a calculation of the electrons' pair interaction (RPA screening on LDA's bands) run on Al6TiSc2 (space group No. 141) finished: screened Coulomb repulsion μ = 0.26
a calculation of the electrons' pair interaction (RPA screening on LDA's bands) run on Sn2Zr2Y3Sb (space group No. 63) finished: screened Coulomb repulsion μ = 0.39